Calculated properties

cubic TiN in #225, close-packed A-type step (square microfacet) on the Ti-terminated (111) surface, stepped (335) surface, 9.5 Å terraces separated by unreconstructed monolayer-high steps, edge termination favored by PBEsol at the middle of the chemical potential range, least coordinated site N with 3 neighbors, 1.3 N atoms per period above the bulk-plus-terrace count
functional: RPBE on rescaled PBEsol geometries
remark: such dipoles came out smaller than the few measured ones
dipole moment per step-edge period μ_step (positive for a work function decrease): 0.319 D